{"formula": "yttrium disilicide (YSi2)", "sg": "P6/mmm", "case": "Gd(Y), substituted fraction x = 1/8", "xc": "PBEsol+SOC", "electronic DOS in a window of about ±0.4 eV centered on the Fermi energy [states/eV per atom]": 0.542, "net μ_spin per cell [μ_B]": 6.606, "maximum atom-resolved spin moment [μ_B]": 6.672, "magnitude of the largest atomic orbital magnetic moment [μ_B]": 0.089}
{"formula": "Ru7Ge2Si5", "sg": "P4/mmm", "case": "Ga(Si) (site 2 of 3), 20% Ga-doped", "xc": "r²SCAN+rVV10", "electronic DOS in a window of about ±0.4 eV centered on the Fermi energy [states/eV per atom]": 0.194}
{"formula": "anti-NiAs-type niobium nitride", "case": "Lu(Nb), substituted fraction x = 1/18", "xc": "GGA-PBEsol", "electronic DOS in a window of about ±0.4 eV centered on the Fermi energy [states/eV per atom]": 0.267}
{"formula": "Pt2Ag3", "sg": "R-3m", "xc": "r²SCAN+SOC", "electronic DOS in a window of about ±0.4 eV centered on the Fermi energy [states/eV per atom]": 0.384}
{"formula": "Sc2Co2Si", "sg": "P-1", "case": "neutral V(Co), 30-atom supercell", "xc": "GGA-PBEsol", "electronic DOS in a window of about ±0.4 eV centered on the Fermi energy [states/eV per atom]": 0.841}
{"formula": "SrAg2Al2", "sg": "P4/nmm", "xc": "BEEF-vdW", "electronic DOS in a window of about ±0.4 eV centered on the Fermi energy [states/eV per atom]": 0.535}
{"formula": "SrRu2GeP", "sg": "I4mm", "case": "neutral Ge(i), 25-atom supercell", "xc": "LDA", "electronic DOS in a window of about ±0.4 eV centered on the Fermi energy [states/eV per atom]": 0.363}
{"formula": "BaCa4Mg", "sg": "P4/mmm", "case": "Pb substituting for Mg, 1 in 4", "xc": "HSE06", "electronic DOS in a window of about ±0.4 eV centered on the Fermi energy [states/eV per atom]": 0.819}
{"formula": "Y4Bi3", "sg": "I-43d", "case": "neutral Bi(i), 28-atom supercell", "xc": "HSE06", "electronic DOS in a window of about ±0.4 eV centered on the Fermi energy [states/eV per atom]": 0.678}
{"formula": "Hf2Fe3Sn", "sg": "P63/mmc", "xc": "MS-PBEl", "electronic DOS in a window of about ±0.4 eV centered on the Fermi energy [states/eV per atom]": 0.552, "spin polarization ratio near the Fermi energy [%]": -9.21, "maximum atom-resolved spin moment [μ_B]": 1.944}
{"formula": "Ir4InSe8", "sg": "I-4m2", "xc": "r²SCAN+SOC", "electronic DOS in a window of about ±0.4 eV centered on the Fermi energy [states/eV per atom]": 0.444}
{"formula": "WPd12In3", "sg": "P4/mmm", "case": "neutral Pd vacancy (site 2 of 5), 32-atom cell", "xc": "r²SCAN+rVV10", "electronic DOS in a window of about ±0.4 eV centered on the Fermi energy [states/eV per atom]": 0.446}
{"formula": "Ti2Ta2GeSi", "sg": "P4mm", "case": "neutral Kr(i), 24-atom supercell", "xc": "OFR2", "electronic DOS in a window of about ±0.4 eV centered on the Fermi energy [states/eV per atom]": 0.563}
{"formula": "Ru5Pt3", "sg": "Cmm2", "xc": "TM", "electronic DOS in a window of about ±0.4 eV centered on the Fermi energy [states/eV per atom]": 1.218}
{"formula": "Ti2Rh4NiPd", "sg": "Cmmm", "xc": "GGA-PBEsol", "electronic DOS in a window of about ±0.4 eV centered on the Fermi energy [states/eV per atom]": 0.873, "mixing energy relative to TiRh2Ni and TiRh2Pd in the P4/mmm structure [meV atom⁻¹]": 3.942}
{"formula": "TiIr2Ga", "sg": "I4/mmm", "xc": "SOGGA", "electronic DOS in a window of about ±0.4 eV centered on the Fermi energy [states/eV per atom]": 0.277}